formula & method & remark & thermodynamic threshold (T = 0 K) [eV] \\
\hline
gas-phase dissociative ionization e⁻ + MgCl(OiPr) → Mg(OiPr)⁺ (rearranged) + Cl + 2 e⁻ & PBE0-D3(BJ)//ωB97X-D3(BJ) & not checked against measurements & 11.82 \\
gas-phase dissociative ionization e⁻ + BH3(PMe3) → BH2(PMe3) + H⁺ + 2 e⁻ & ωB97M-V//ωB97X-D3(BJ) & not checked against measurements & 17.43 \\
TeI(g) + e⁻ → Te(g) + I⁻(g) & CCSD(T)//ωB97X-D3(BJ) & not checked against measurements & -1.24 \\
the gas-phase dissociative electron attachment e⁻ + SnClBr3 → SnBr3 + Cl⁻ & PBE0-D3(BJ)//ωB97X-D3(BJ) & not checked against measurements & -0.12 \\
the gas-phase dissociative ionization e⁻ + BCl2(NEt2) → BCl(NEt2) + Cl⁺ + 2 e⁻ & r2SCAN-D4//ωB97X-D3(BJ) & not checked against measurements & 18.05 \\
reaction In(OH)$_2$(g) + e⁻ → In(OH)⁺(g) + OH(g) + 2e⁻ & ωB97M-V//ωB97X-D3(BJ) & not checked against measurements & 10.82 \\
dissociative ionization of gas-phase SnFI$_3$ by electron impact to give SnFI$_2$⁺ + I + 2e⁻ & PBE0-D3(BJ)//ωB97X-D3(BJ) & not checked against measurements & 10.52 \\
gas-phase ion-pair formation e⁻ + SiBr(NMe2)2 → SiBr(NMe2)⁺ + NMe2⁻ + e⁻ & ωB97M-V//ωB97X-D3(BJ) & not checked against measurements & 9.88 \\